Calculated properties

Ba4SO3 (space group Pm-3m) / LDA (remark: doubtful: the cell and its end members may not have kept one structure) / E_mix (ref. BaS and BaO, both Fm-3m) 205.2 meV/atom
Ba2SO (space group P4/mmm) / GGA-PBE (remark: doubtful: it includes the strain energy of another functional's geometry) / E_mix (ref. BaS and BaO, both Fm-3m) 192.4 meV/atom